DFT results

Within PBEsol on r2SCAN+rVV10 geometries, a free-standing Hf₀.₅Zr₀.₅O₂ slab (parent phase: polar orthorhombic Pca21, orientation: (100), cation layers: 6) (P along c, Hf and Zr ordered on alternate planes, Cl substituted for 1 O per 26 Å² on each face, 2 Cl per O removed) (remark: not checked against measurements) is found to have a surface formation energy (mean of both faces, relative to the crystal and free HCl and H2O at 0 K) of 1.01 J m-2, a total energy referenced to the monoclinic (P21/c) bulk crystal and isolated HCl and H₂O at T = 0 K of 324.1 meV per cation, a parent-crystal ΔE vs. bulk monoclinic (P21/c) of 55.2 meV per cation, a ΔE_rxn per O exchanged for 2 Cl (clean-slab reference, HCl consumed, H₂O formed, negative if favored) of -0.844 eV and a vacuum level of the positively polarized surface relative to the negatively polarized surface of -0.28 eV.

a free-standing (100) film of 8 cation layers cut from tetragonal (P42/nmc) HfO2 (indexed on a 3.6 × 3.6 × 5.2 Å cell, with 3 NH3 taken up on each face per 37 Å² cell) was studied in r2SCAN+rVV10 (remark: not checked against measurements), where its surface formation energy (mean of both faces, relative to the crystal and free NH3 at 0 K) equals 0.35 J m-2, its energy with respect to the bulk monoclinic (P21/c) phase and isolated NH₃ at 0 K equals 229.0 meV per cation and its parent-crystal ΔE vs. bulk monoclinic (P21/c) equals 127.8 meV per cation.

Within r2SCAN on r2SCAN+rVV10 geometries, a free-standing (110) film of 10 cation layers cut from rock salt (Fm-3m) MgO (2×2 cell, with 1 × (O replaced by 2 F) on each face per 50 Å² cell) (remark: not checked against measurements) is found to have a surface formation energy (mean of both faces, relative to the crystal and free HF and H2O at 0 K) of 1.32 J m-2, an energy relative to the bulk rock salt (Fm-3m) phase and free HF and H2O at 0 K of 204.5 meV per cation, a ΔE_rxn per O exchanged for 2 F (clean-slab reference, HF consumed, H₂O formed, negative if favored) of -3.703 eV and an unsigned vacuum potential jump ΔV_vac between opposite faces of 0.00 eV.

a free-standing ZrO₂ slab (parent phase: polar orthorhombic Pca21, orientation: (110), cation layers: 8) (bulk P along [001], NH-substituted surfaces (3 O replaced per 37 Å² on each)) was studied in LDA on r2SCAN+rVV10 geometries (remark: not checked against measurements), where its surface formation energy (mean of both faces, relative to the crystal and free NH3 and H2O at 0 K) equals 3.08 J m-2, its total energy referenced to the monoclinic (P21/c) bulk crystal and isolated NH₃ and H₂O at T = 0 K equals 934.4 meV per cation, its parent-crystal ΔE vs. bulk monoclinic (P21/c) equals 40.1 meV per cation and its reaction energy relative to the bare film per O replaced by NH, with NH₃ consumed and H₂O released (negative if favorable) equals 1.053 eV.

Within rev-vdW-DF2, the (011) surface of Rh2Si (Pnma) (outer planes as cut: Rh2/Rh2/Rh2/Si2 at depths of 0.0/0.4/1.3/1.4 Å, axes: 5.5 × 3.9 × 7.4 Å) (remark: not checked against measurements) is found to have a surface formation energy (at mid-range chemical potentials) of 2.78 J m-2, a surface formation energy (Si-poor limit) of 2.62 J m-2 and a surface formation energy (Si-rich limit) of 2.95 J m-2.

Within r2SCAN+rVV10, a free-standing brookite TiO₂(210) slab with 3 cation layers (clean slab, indexed to a 9.2 × 5.4 × 5.1 Å bulk cell) (remark: not checked against measurements) is found to have a surface formation energy (mean of both faces) of 1.07 J m-2 and an unsigned vacuum potential jump ΔV_vac between opposite faces of 0.00 eV.

a free-standing (110) film of 8 cation layers cut from zinc blende (F-43m) AlN (indexed on a 4.4 × 4.4 × 4.4 Å cell, bare) was studied in one-shot HSE06 on r2SCAN+rVV10 orbitals and geometries (remark: not checked against measurements), where its surface formation energy (mean of both faces) equals 2.46 J m-2, its ΔE vs. bulk WZ (P63mc) equals 568.2 meV per cation and its energy of the crystal that it was cut from relative to the bulk wurtzite (P63mc) phase equals 51.4 meV per cation.

Within LDA on rescaled PBEsol geometries, the (110) surface plane of WSi₂ (tungsten silicide) (C11b structure, unreconstructed) (remark: not checked against measurements) is found to have a surface formation energy of 2.61 J m-2.

The (223) surface plane of Rh (elemental rhodium) (No. 225) (stepped surface with (111) terraces, unreconstructed) was studied in DFT-PBEsol (remark: not checked against measurements), where its surface formation energy equals 2.70 J m-2.

The (101) surface plane of Al₃Ta (tantalum trialuminide) (No. 139) (outer planes as cut: Al/Al/Ta/Al at depths of 0.0/0.9/1.8/2.6 Å, axes: 3.8 × 3.8 × 8.6 Å) was studied in r2SCAN+rVV10//rev-vdW-DF2 (remark: not checked against measurements), where its surface formation energy (at mid-range chemical potentials) equals 2.19 J m-2.

The (5 4 1̄)-oriented surface of Mo (molybdenum) (No. 229) (stepped surface with (110) terraces, unreconstructed) was studied in LDA on rescaled PBEsol geometries (remark: not checked against measurements), where its surface formation energy equals 3.41 J m-2.

The (553) surface plane of NiSi₂ (nickel disilicide) (fluorite structure, unreconstructed, terrace ending in a whole Si-Ni-Si layer, vicinal to (111), third lowest-energy edge termination in PBEsol at midway chemical potentials, whose least coordinated atom is Si with 4 neighbours, with 1 more Si atom per period than the crystal and its terraces would have) was studied in RPBE on rescaled PBEsol geometries (remark: not checked against measurements), where its surface formation energy (chemical potentials midway between the pure elements' limits) equals 1.11 J m-2.

The (111) surface plane of Mo₃Al (No. 223) (outer planes as cut: Al/Mo3/Al/Mo3 at depths of 0.0/0.7/1.4/2.1 Å) was studied in optB88-vdW//rev-vdW-DF2 (remark: not checked against measurements), where its surface formation energy (at mid-range chemical potentials) equals 2.99 J m-2.

Within PBEsol on r2SCAN+rVV10 geometries, a free-standing α-Ga₂O₃(0001) slab (corundum, R3̄c) with 4 cation layers (clean slab, indexed to a 5.0 × 5.0 × 13.4 Å bulk cell) (remark: not checked against measurements) is found to have a surface formation energy (mean of both faces) of 1.11 J m-2, an energy relative to the bulk β (C2/m) phase of 398.6 meV per cation, an energy of the crystal that it was cut from relative to the bulk β (C2/m) phase of 24.7 meV per cation and an unsigned vacuum potential jump ΔV_vac between opposite faces of 0.00 eV.

Within LDA on r2SCAN+rVV10 geometries, a free-standing (11-20) film of 10 cation layers cut from wurtzite (P63mc) ZnO (with 1 × (O replaced by 2 F) on each face per 29 Å² cell) (remark: not checked against measurements) is found to have a surface formation energy (mean of both faces, relative to the crystal and free HF and H2O at 0 K) of 0.64 J m-2, an energy relative to the bulk wurtzite (P63mc) phase and free HF and H2O at 0 K of 116.0 meV per cation, a ΔE_rxn per O exchanged for 2 F (clean-slab reference, HF consumed, H₂O formed, negative if favored) of -1.054 eV and an unsigned vacuum potential jump ΔV_vac between opposite faces of 0.01 eV.

The (011̄1) surface plane of Ni₂Al₃ (No. 164) (outer planes as cut: Al/Ni/Al/Al at depths of 0.0/0.5/0.9/1.9 Å, axes: 4.0 × 4.0 × 4.9 Å) was studied in r2SCAN+rVV10//rev-vdW-DF2 (remark: not checked against measurements), where its surface formation energy (at mid-range chemical potentials) equals 2.46 J m-2.